Q: What does r2SCAN give for monoclinic Ca₂OClF in C2/m?
A: The distance to the next valence band is 0.00 eV.

Q: What does r²SCAN+rVV10 give for tetragonal NaBaSeF in P4/nmm?
A: The distance to the next valence band is 0.00 eV.

Task: estimate the r2SCAN result for mullite-type Bi₂Al₄O₉.
Answer: distance to the next valence band 0.06 eV

Q: What does r2SCAN give for cubic barium yttrium niobate in Fm3̄m?
A: The distance to the next valence band is 0.00 eV.

Q: What does r²SCAN+rVV10 give for AgIO2F2 in Cmcm?
A: The distance to the next valence band is 0.00 eV.

Q: What does r2SCAN give for monoclinic Na₃SmDy₂S₆ in C2/m?
A: The distance to the next valence band is 0.00 eV.

Q: What does r2SCAN give for rhombohedral sodium yttrium oxide in R3̄m?
A: The distance to the next valence band is 0.00 eV.

Q: What does r2SCAN give for orthorhombic AgPtPS₂ in Cmc2₁?
A: The distance to the next valence band is 0.49 eV.

Q: What does r²SCAN+rVV10 give for monoclinic RbGeClF₂ in P2₁/m?
A: The distance to the next valence band is 0.21 eV.

Task: estimate the r2SCAN result for ramsdellite-type titanium(IV) oxide.
Answer: distance to the next valence band 0.09 eV

Task: estimate the r²SCAN+rVV10 result for triclinic C₂₀H₁₆N₄O₁₆Pr₂ in P1̄.
Answer: distance to the next valence band 0.00 eV

Task: estimate the r2SCAN result for orthorhombic ordered K₀.₇₅Li₀.₂₅Si in Pnma.
Answer: distance to the next valence band 0.00 eV